Crystal; Space group; Method; Lowest optical phonon frequency at Γ (imaginary shown as negative) [cm⁻¹]
rhombohedral Au3Sr2Ge; R-3m; MACE-MPA-0 (machine-learned potential); 12.04